DFT results

compound & symmetry & system & observed & functional & remark & formation enthalpy [eV per atom] \\
\hline
AlV$_3$ & P4/mmm & - & - & HSE06 & doubtful: it includes the strain energy of another functional's geometry & -0.23 \\
Al$_2$Ga$_2$InP$_3$Sb$_2$ & C2 & - & - & SevenNet-0+D3(BJ) (machine-learned potential) & - & -0.24 \\
Rh3In & I4/mmm & - & - & PBEsol & - & -0.16 \\
Ge$_5$Si & P$\bar{6}$2m & - & - & PBEsol & - & 0.02 \\
Re8CrFeSi6 & I-42m & - & - & PBEsol & - & -0.20 \\
GaIn$_3$P$_2$Sb$_2$ & Amm2 & - & - & r2SCAN & - & -0.24 \\
rock-salt PbTe & Fm-3m & - & formation enthalpy = -70.7 kJ/mol (298 K) & LDA & doubtful: it includes the strain energy of another functional's geometry & -0.33 \\
Ga$_3$VHf$_4$ & I4/mcm & - & - & r2SCAN & - & -0.44 \\
Sc$_5$MgSe$_6$ & C2/m & - & - & PET-OMat-S (machine-learned potential) & - & -1.49 \\
Ag$_2$LiCsBr$_4$ & I222 & - & - & r2SCAN+D3(BJ) & doubtful: it includes the strain energy of another functional's geometry & -1.27 \\
ZnMgSr & P$\bar{6}$m2 & - & - & HSE06 & doubtful: it includes the strain energy of another functional's geometry & -0.07 \\
IrBaO$_3$ & C2/c & - & - & PBEsol & - & -1.68 \\
SnTaTi$_2$ & P4/mmm & - & - & PBEsol & - & -0.31 \\
Mo$_6$FeVB$_8$ & Cm & - & - & PBEsol & - & -0.54 \\
In$_3$K$_2$ & I4/mmm & - & - & LDA+SOC & - & -0.18 \\
SnSiO$_4$ & C222$_1$ & - & - & AM05 & - & -2.05 \\
Li3PS3O & Cm & - & - & PBEsol & - & -1.30 \\
SnGe$_2$Se$_6$ & C2/c & - & - & HSE06 & - & -0.30 \\
Cu$_2$NiSc$_3$ & Cmmm & - & - & LDA & doubtful: it includes the strain energy of another functional's geometry & -0.34 \\
Hf2TaS3Se3 & R3 & sheet, 1 layer & - & LDA & doubtful: it includes the strain energy of another functional's geometry & -1.26 \\
Cu$_2$NiTi & P4/nmm & - & - & r2SCAN & - & -0.19 \\
Al$_6$AgCu$_2$Co$_6$ & Fmmm & - & - & BEEF-vdW & doubtful: it includes the strain energy of another functional's geometry & -0.20 \\
Sc2Mn2Ga2C & C2/m & - & - & PBEsol & - & -0.51 \\
AlInCu$_2$S$_4$ & I$\bar{4}$2m & - & - & WC & doubtful: it includes the strain energy of another functional's geometry & -0.68 \\
Sn$_2$SSe$_3$ & P2/m & sheet, 1 ML & - & PET-OMAD-S+D3(BJ) (machine-learned potential) & - & -0.28 \\
Mo$_5$Ti$_2$Ta$_2$ & Fmm2 & - & - & r2SCAN & - & -0.11 \\
MoWSnSe$_3$S$_3$ & Cm & - & - & SOGGA & doubtful: it includes the strain energy of another functional's geometry & -0.47 \\
Pb$_3$S$_2$Se & P2$_1$/m & - & - & r2SCAN & - & -0.67 \\
CrNb$_2$Ta$_2$N$_5$ & I4mm & - & - & r2SCAN & not the ground state & -1.05 \\
Ag$_{10}$Te$_4$SeS & C2 & - & - & WC & doubtful: it includes the strain energy of another functional's geometry & 0.10 \\
Ga$_3$AlNi$_4$Y$_8$ & I4/mmm & - & - & PBEsol & - & -0.47 \\
CaIrAl5Ga & P4mm & - & - & LDA & doubtful: it includes the strain energy of another functional's geometry & -0.51 \\